Computed values

At the r2SCAN+D3(BJ) level, ZnMgGeSi2O8 (Cm) (remark: doubtful: it includes the strain energy of another functional's geometry) shows an excess enthalpy over a mechanical mixture of C2/m Zn2GeSi2O8 and C2/m Mg2GeSi2O8 of 0.287 meV atom⁻¹.